Calculated properties

Calculations on MgCd2Zn3Se6 (space group Cm) with r2SCAN+D3(BJ)-ATM yield an E_form of -0.88 eV per atom.

With PET-OMat-S (machine-learned potential), we obtain for Hg3BeS2Te2 (space group R3m) an E_form of -0.20 eV per atom.

Calculations on TiP2O6F2 (space group P-3) with r2SCAN (remark: doubtful: it includes the strain energy of another functional's geometry) yield an E_form of -2.80 eV per atom.

Calculations on Ba5Sb2OSe (space group P4/mmm) with AM05 yield an E_form of -1.72 eV per atom.

When Mg3As2 (phase not stated) is measured, the formation enthalpy is -88.8 kcal/mol (298 K). Calculations on β-Mg3As2 with PET-OMAD-S (machine-learned potential) yield an E_form of -0.61 eV per atom.

With HSE06, we obtain for MgCsSb (space group P4/nmm) (remark: doubtful: it includes the strain energy of another functional's geometry) an E_form of -0.68 eV per atom.

With PBEsol, we obtain for La4SeO (space group Cm) an E_form of -1.40 eV per atom.

With MACE-MPA-0 (machine-learned potential), we obtain for Pt3Ru5 (space group Amm2) an E_form of 0.06 eV per atom.